Calculated properties

When amorphous Al0.6Hf0.4O1.24N0.31 on SiGe3 is calculated with r2SCAN meta-GGA (remark: a learned potential made the glass; this method failed its lab check), the dielectric film density is 5.978 g cm⁻³ and the ion-clamped dielectric constant of the insulator is 3.709.
When a Lu0.6Ga0.4O1.5 gate dielectric on 4H-SiC is calculated with r2SCAN meta-GGA (remark: a learned potential made the glass), the dielectric film density is 7.850 g cm⁻³ and the ion-clamped dielectric constant of the insulator is 3.585.
When amorphous La0.8Al0.2O1.29N0.14 on GaN is calculated with r2SCAN meta-GGA (remark: a learned potential made the glass), the dielectric film density is 5.644 g cm⁻³ and the ion-clamped dielectric constant of the insulator is 4.203.
We ran r2SCAN meta-GGA on amorphous Zr0.9Si0.1O1.22N0.52 on monolayer MoS2 (remark: a learned potential made the glass; this method failed its lab check) and found that its dielectric film density is 5.112 g cm⁻³ and its ion-clamped dielectric constant of the insulator is 5.247.
We ran r2SCAN meta-GGA on a Si0.7Sn0.3O2 gate dielectric on GaN (remark: a learned potential made the glass) and found that its dielectric film density is 3.022 g cm⁻³ and its ion-clamped dielectric constant of the insulator is 2.376.
We ran r2SCAN meta-GGA on amorphous AlTaO4 on InGaSb2 (remark: a learned potential made the glass; this method failed its lab check) and found that its dielectric film density is 5.260 g cm⁻³ and its ion-clamped dielectric constant of the insulator is 3.216.
We ran r2SCAN meta-GGA on a La0.7B0.3O1.5 gate dielectric on GaAs (remark: a learned potential made the glass; this method failed its lab check) and found that its dielectric film density is 5.440 g cm⁻³ and its ion-clamped dielectric constant of the insulator is 3.713.
We ran r2SCAN meta-GGA on a Sm0.7B0.3O1.5 gate dielectric on Si (remark: a learned potential made the glass; this method failed its lab check) and found that its dielectric film density is 6.052 g cm⁻³ and its ion-clamped dielectric constant of the insulator is 3.505.
When a Si0.7Hf0.3O2 gate dielectric on Si is calculated with r2SCAN meta-GGA (remark: a learned potential made the glass; this method failed its lab check), the dielectric film density is 3.711 g cm⁻³ and the ion-clamped dielectric constant of the insulator is 2.463.
We ran r2SCAN meta-GGA on amorphous Si0.6Ti0.4O2 on GaN (remark: a learned potential made the glass) and found that its dielectric film density is 2.410 g cm⁻³ and its ion-clamped dielectric constant of the insulator is 2.713.
We ran r2SCAN meta-GGA on a Mg0.7Hf0.3O1.3 gate dielectric on SiGe (remark: a learned potential made the glass; this method failed its lab check) and found that its dielectric film density is 5.459 g cm⁻³ and its ion-clamped dielectric constant of the insulator is 3.300.
We ran r2SCAN meta-GGA on amorphous Dy0.9Al0.1O1.09N0.27 on Si (remark: a learned potential made the glass; this method failed its lab check) and found that its dielectric film density is 7.809 g cm⁻³ and its ion-clamped dielectric constant of the insulator is 4.250.
We ran r2SCAN meta-GGA on a Si0.9Al0.1O1.42N0.35 gate dielectric on Si3Ge (remark: a learned potential made the glass; this method failed its lab check) and found that its dielectric film density is 2.387 g cm⁻³ and its ion-clamped dielectric constant of the insulator is 2.466.
We ran r2SCAN meta-GGA on a Ta0.7Hf0.3O2.35 gate dielectric on ML MoS2 (remark: a learned potential made the glass; this method failed its lab check) and found that its dielectric film density is 7.261 g cm⁻³ and its ion-clamped dielectric constant of the insulator is 3.925.
When a Si0.8Al0.2O1.63N0.18 gate dielectric on Si is calculated with r2SCAN meta-GGA (remark: a learned potential made the glass; this method failed its lab check), the dielectric film density is 2.386 g cm⁻³ and the ion-clamped dielectric constant of the insulator is 2.345.
We ran r2SCAN meta-GGA on a B0.6Sc0.4O1.5 gate dielectric on 4H-SiC (remark: a learned potential made the glass) and found that its dielectric film density is 2.461 g cm⁻³ and its ion-clamped dielectric constant of the insulator is 2.789.